Simulation summary

r2SCAN+rVV10 gives tricarbonyl(1,3-cyclohexadiene)ruthenium adsorbed on a full inhibitor layer of pyridine (bound by pyridine → C5H4N* + ½ H2; 4.5 per nm²), less one molecule per cell, on clean (100)-oriented TiN surface (1.78 nm² supercell) a minimum interatomic distance between O of the adsorbed molecule and Ti of the substrate surface of 2.60 angstrom, a height of the precursor Ru atom above the topmost heavy atom of the undisturbed layer of 0.9 angstrom and a net QTAIM (Bader) charge of the adsorbed species of -0.06 e.

r2SCAN+rVV10 gives tricarbonyl(trimethylenemethane)ruthenium adsorbed on a full inhibitor layer of acetic acid (bound by AcOH + OH* → C2H3O2* + H2O; 4.1 per nm²) on a-TiO2 with a surface OH coverage of 4.1 per nm² (1.46 nm² supercell) (remark: one patch of a glass that a learned potential made) a minimum interatomic distance between O of the adsorbed molecule and Ti of the substrate surface of 3.41 angstrom, a height of the precursor Ru atom above the topmost heavy atom of the undisturbed layer of -0.1 angstrom and a net QTAIM (Bader) charge of the adsorbed species of 0.00 e.